MnCoRh2 [P4/mmm] by DFT-r2SCAN (remark: metallic, and in good metals electrons carry most of the heat) → K/μ 2.10, speed of sound (longitudinal) 5.66 km s⁻¹, transverse sound velocity 3.06 km s⁻¹, Debye-averaged speed of sound 3.41 km s⁻¹, Debye temperature 426 K, minimum lattice contribution to the thermal conductivity 1.2 W/(m K)
ScWIr₆ intermetallic [P4/mmm] by DFT-r2SCAN → plasma energy ħω_p 4.96 eV, rms band velocity at the Fermi level 5.54 ×10⁵ m/s, bulk resistivity × electron mean free path 11.9 ×10⁻¹⁶ Ω m², minimum unscreened plasma frequency 4.75 eV, ħω_p (max) 5.06 eV, product of resistivity and electron mean free path along the most favourable axis 11.7 ×10⁻¹⁶ Ω m²